Calculated properties

BEEF-vdW run on LaAuSb2 (space group P4/nmm) finished: c11 = 98.1 GPa, c12 = 41.0 GPa, c13 = 46.2 GPa, c33 = 76.4 GPa